DFT-r2SCAN gives a freestanding 0.67 nm thick membrane with (110) surface orientation, made of W (#229) (thickness: 3 atomic layers, top-side adsorbate: ordered O at 7 atoms/nm², temperature: 300 K, transport direction: [1-1-1]) (remark: not checked against measurements) a ballistic conductance per unit width at E − E<sub>F</sub> = -0.2 eV of 7.90 G₀/nm, a ballistic conductance per unit width at E − E<sub>F</sub> = -0.1 eV of 7.62 G₀/nm, a ballistic conductance per unit width at E − E<sub>F</sub> = +0.1 eV of 8.21 G₀/nm and a ballistic conductance per unit width at E − E<sub>F</sub> = +0.2 eV of 8.66 G₀/nm. r²SCAN+rVV10 predicts that the reaction BH3(g) → BH2* + H* (dissociative adsorption; BH2 goes to the Ge atom and H to the Si atom) at the two atoms of one dimer (bare Si and bare Ge) on otherwise H-covered Si(001)-2×1 (2.36 nm² cell) (remark: not checked against measurements; other bonds change too) has a reaction energy from separated reactants to product of -2.19 eV. r²SCAN+rVV10 predicts that the ligand transfer F* + Si(CH3)4 → CH3* + SiF(CH3)3, which hands CH3 to a top Si atom (originally bonded to 3 O and 1 F) on amorphous SiO2 with 4.1 F per nm² (1.45 nm² cell) (remark: one patch of a glass that a learned potential made) has a zero-point energy contribution to the activation energy from the adsorbed state of -0.02 eV, a ΔZPE‡ (separated reactants → TS) of -0.02 eV, a zero-point vibrational energy correction to the adsorption energy before reaction of 0 eV and a ZPVE correction to ΔE<sub>rxn</sub> (separated products relative to separated reactants) of 0.00 eV. HSE06 ΔSCF on r²SCAN+rVV10 geometries predicts that an O atom (in ClMoO2; bonded to Mo, and to Hf of the surface) of the adsorbed product of the step N-H* + MoO2Cl2 → N-MoO2Cl* + HCl on aminated m-HfO<sub>2</sub>(001) with 3.8 bridging NH<sub>2</sub>/nm² and 3.8 bridging OH/nm² (adsorbed at a surface density of 0.95 × 10¹⁴ per cm²) (remark: its lab check passed, but had no case like this; the surface is metastable, as it has a lower form; the product may have lower forms) has an O 1s binding energy (referenced to the vacuum level of the adsorbate-free surface, calibrated to one measured line) of 534.80 eV and an O 1s relative binding energy (substrate line set to zero) of 0.11 eV. scalar-relativistic r²SCAN gives a pair of neutral Ne and Ti atoms in vacuum (screened-to-unscreened ratio of the internuclear potential, for the lowest state found) (remark: not checked against measurements) an interatomic screening function at 0.125 Å separation of 0.430, an interatomic screening function at 0.15 Å separation of 0.376, an interatomic screening function at 0.2 Å separation of 0.289, an interatomic screening function at 0.25 Å separation of 0.225, an interatomic screening function at 0.3 Å separation of 0.180 and an interatomic screening function at 0.35 Å separation of 0.149. scalar-relativistic r²SCAN predicts that a pair of neutral Ti and Sr atoms in vacuum (putative electronic ground state) has an excitation energy from the lowest to the next electron configuration found at 1.2 Å of 1 eV, an excitation energy from the lowest to the next electron configuration found at 1.3 Å of 0.92 eV, an excitation energy from the lowest to the next electron configuration found at 1.4 Å of 0.73 eV, an excitation energy from the lowest to the next electron configuration found at 1.5 Å of 0.58 eV, an excitation energy from the lowest to the next electron configuration found at 1.6 Å of 0.48 eV and an excitation energy from the lowest to the next electron configuration found at 1.8 Å of 0.03 eV. r²SCAN+rVV10//rev-vdW-DF2 predicts that the dissociation of adsorbed SiF<sub>3</sub> into adsorbed SiF<sub>2</sub> and F on Si/Ti-terminated C54 TiSi<sub>2</sub>(131) (a < b < c setting) (remark: not checked against measurements) has a reaction energy with each species adsorbed separately of -0.36 eV. DFT-r2SCAN predicts that S substituting for Cu at the unstable stacking fault for 1/2[1-10] slip on (110) in Cu (#225) (remark: not checked against measurements) has an E<sub>seg</sub> at the site nearest the fault plane, negative for binding of -0.808 eV. transition-state theory with Eckart tunneling on r²SCAN-D4//ωB97X-D3(BJ) gives the gas-phase abstraction Ir(MeCp)(cod) + H → Ir(cyclo[C(CH2)CHCHCHCH])(cod) + H2 (cod: 1,5-cyclooctadiene) (remark: not checked against measurements) a log10 k<sub>HPL</sub> at 100 °C (k in cm³/molecule/s) of -11.2, a log10 k<sub>HPL</sub> at 200 °C (k in cm³/molecule/s) of -11.1, a log10 k<sub>HPL</sub> at 300 °C (k in cm³/molecule/s) of -11.1 and a log10 k<sub>HPL</sub> at 400 °C (k in cm³/molecule/s) of -11.0. harmonic transition-state theory on r²SCAN+rVV10//rev-vdW-DF2 gives F atom transfer from adsorbed SiH<sub>2</sub>F to the Si-terminated NiSi<sub>2</sub>(111) surface, leaving SiH<sub>2</sub>* (remark: the same calculation in rev-vdW-DF2 missed its lab check on barriers) a log10 of the forward rate constant in s⁻¹ at 200 °C of 2.8, a log10 of the forward rate constant in s⁻¹ at 300 °C of 4.4, a log10 of the forward rate constant in s⁻¹ at 400 °C of 5.6 and a log10 of the backward rate constant in site⁻¹ s⁻¹ at 300 °C and unit coverages of 3.3. DFT-PBEsol gives Si migration by the interstitial mechanism in anatase TiO2 (I41/amd) (path: the lowest for long-range travel, charge +4) (remark: not checked against measurements) a diffusion energy barrier of 1.51 eV, a volume of migration, defined as +∂E<sub>m</sub>/∂p of -2.1 Å^3, a rate of change of the diffusion barrier with equibiaxial tensile strain in the (001) plane of -29 meV/%, a (∂E<sub>m</sub>/∂ε)_min over orientations, uniaxial stress along [100], tension positive of -27 meV/% and a maximum strain derivative of the migration barrier over orientations, uniaxial stress along [100] (tensile strain positive) of 3 meV/%. ωB97M-V//PBE0-D3(BJ) predicts that the gas-phase reaction AlH2(NMe2) → AlH(NMe2) + H (remark: not checked against measurements) has a bond dissociation enthalpy, ΔH_298 of 367.9 kJ/mol, a Gibbs free energy of reaction at 298 K and 1 bar of 332 kJ/mol, a Gibbs free energy of reaction at 500 K and 1 bar of 306 kJ/mol and a Gibbs free energy of reaction at 700 K and 1 bar of 281 kJ/mol. r²SCAN with semicore states predicts that a Zn atom (bonded to 4 O at 1.95 to 2.03 Å) in low-density a-InGaZnO<sub>4</sub> (ρ = 5.24 g/cm³) (defect-free quenched configuration #6) (remark: such values missed their lab check; a learned potential made the glass; the sign means little, as η is near 1) has a QCC C_Q for Zn-67 of -14.9 MHz. DFT (LDA) predicts that (Sc + Ta)-doped rutile TiO<sub>2</sub> (8-f.u. cell, Ti sites substituted with 2 Sc and 2 Ta) (lowest arrangement found, stress-free, space group Imma, the ideal rutile cell's axes a ≤ b, single domain at 0 K and fixed strain) (remark: the same calculation in r2SCAN+rVV10 missed its lab check; a very soft mode makes the permittivity uncertain along one axis; functionals disagree on whether it's polar; undoped rutile TiO2 comes out much too soft) has a smallest eigenvalue of the static dielectric tensor of 36.9, an intermediate principal static relative permittivity of 66.0 and a largest principal static dielectric constant of 417. r²SCAN with HSE06 band edges predicts that Ta on B's site in Al7BN8 (Cm) (an ordered alloy, in the growth that favours it most, with chemical potentials relative to the elements of -0.86 eV for Ta and -0.91 eV for B) (remark: the host itself is unstable; the chemical potentials are unsure; not converged with the cell's size; not checked against measurements) has a defect formation energy of the -4 charge state for E<sub>F</sub> at the valence band edge of 22.10 eV and a defect formation energy at mid-gap of -0.59 eV. HSE06 on r²SCAN+rVV10 geometries predicts that a cubic AlN (110) slab model (rock salt, Fm-3m, 10 cation layers, no substrate) (without adsorbed species) (remark: not checked against measurements; the k-mesh can miss a band edge) has an electron affinity E<sub>vac</sub> − E<sub>C</sub> (bulk E<sub>C</sub>, avg. of both faces) of -0.24 eV.